Calculated properties

- Mg2Te3O8 (C2/c): r2SCAN elastic constant C46 -1.2 GPa
- tetragonal Ca2MgIr4Sn3 intermetallic (P-4m2, tetragonal): r2SCAN elastic constant C11 143 GPa, elastic constant C12 79.3 GPa, elastic constant C13 111 GPa, elastic constant C33 172 GPa, elastic constant C44 25.3 GPa, elastic constant C66 48.1 GPa
- SrCaRu2O8 (P-3m1): r2SCAN elastic constant C11 77.8 GPa, elastic constant C12 54.1 GPa, elastic constant C13 39.2 GPa, elastic constant C33 78.3 GPa, elastic constant C44 10.9 GPa, elastic constant C14 6.0 GPa
- orthorhombic lanthanum rhodium phosphide La3Rh4P4 (Immm, orthorhombic): r2SCAN elastic constant C11 203 GPa, elastic constant C12 91.9 GPa, elastic constant C13 93.6 GPa, elastic constant C22 222 GPa, elastic constant C23 107 GPa, elastic constant C33 226 GPa